Computed values

With r2SCANh, we obtain for RhSbAs (No. 14) an E_form of -0.6 eV atom⁻¹.
Calculations on TiTa5C3 (No. 12) with DFT-r2SCAN yield an E_form of -0.6 eV atom⁻¹.
With DFT-r2SCAN, we obtain for Mn3Ga (No. 139) an E_form of -0.2 eV atom⁻¹.
With DFT-r2SCAN, we obtain for V4GaC2 (Cmcm) an E_form of -0.5 eV atom⁻¹.
With optB86b-vdW, we obtain for Pd2Se3 (No. 166) an E_form of -0.3 eV atom⁻¹.
Calculations on ZnBe3O4 (I-42m) with DFT-r2SCAN yield an E_form of -2.6 eV atom⁻¹.
With r2SCAN+rVV10, we obtain for In2GeSb2 (No. 12) an E_form of 0.1 eV atom⁻¹.
With DFT-r2SCAN, we obtain for CoIn4 (No. 229) an E_form of 0.0 eV atom⁻¹.
Calculations on Lu6Ni2Sn (No. 71) with DFT-PBEsol yield an E_form of -0.4 eV atom⁻¹.
Calculations on LiMnO4 (No. 14) (spin-restricted) with r2SCAN+rVV10 yield an E_form of -1.5 eV atom⁻¹.
Calculations on Sc2Ir (No. 227) with DFT-r2SCAN yield an E_form of -0.8 eV atom⁻¹.
With r2SCAN+rVV10, we obtain for In2GeS (No. 122) an E_form of -0.3 eV atom⁻¹.
Calculations on ilmenite AgSbO3 (R-3) with DFT-r2SCAN yield an E_form of -1.1 eV atom⁻¹.
With r2SCAN+U, we obtain for Fe2GeO4 (Fd-3m) an E_form of -1.7 eV atom⁻¹.
Calculations on Na6TeO6 (No. 14) with DFT-r2SCAN yield an E_form of -1.6 eV atom⁻¹.
With rev-vdW-DF2, we obtain for BiScSe3 (No. 11) an E_form of -1.0 eV atom⁻¹.